Crystal & Case & Functional & Remark & Integrated IR absorption intensity per cell, polarised along the surface normal [km/mol] \\
\hline
TiN(111) terminated by a full monolayer of NH on the next-layer N sites & band of the N-H stretch of NH bonded to three Ti (7 modes per cell) at the reacting site before the step N-H* + MoO2Cl2 → N-MoO2Cl* + HCl, cell area 0.9 nm² & PBEsol & not checked against measurements; an idealized termination & 5.4 \\